hydroxylated monoclinic HfO2(001), with 7.6 bridging OH per nm², surface Hf atom (bonded to 6 O, and to S of the adsorbate; 1.1 Å below the adsorbate-free surface's top heavy atom) beside intact adsorbed H2S, coverage 0.95 per nm² / r²SCAN ΔSCF on r²SCAN+rVV10 geometries (remark: its lab check passed, but had no case like this; less sure for a transition metal in a compound) / core-level Hf 4f7/2 binding-energy shift (relative to the substrate's own line) -0.01 eV / initial-state part of the Hf 4f7/2 shift (relative to the substrate's own line) -0.16 eV / final-state (screening) part of the Hf 4f7/2 shift (relative to the substrate's own line) 0.15 eV